First-principles data

Q: What does r2SCAN+U give for orthorhombic CsFe(HPO$_{4}$)F$_{2}$ [C222$_{1}$, #20]?
A: The Cs 5p electron count per atom (filled states) is 6.0, the mean energy of the filled cesium 5p states measured from the valence band edge is -5.58 eV, the Fe 3d electron count per atom (filled states) is 5.5, the mean energy of the filled iron 3d states measured from the valence band edge is -5.55 eV, the H 1s electron count per atom (filled states) is 0.3 and the mean energy of the filled hydrogen 1s states measured from the valence band edge is -7.26 eV.

Q: What does DFT (r2SCAN) give for tetragonal ScRh$_{2}$Sb [P4/mmm, #123]?
A: The ρλ along the worst axis is 15.1 ×10⁻¹⁶ Ω m².